Calculated properties

formula	space group	theory	remark	energy of mixing from Ti2V2C3 and Ti2V2Si3 in the C2/m structure [meV/atom]
V2Ti2Si2C	Cm, No. 8	DFT-PBEsol	doubtful: the cell and its end members may not have kept one structure	73.11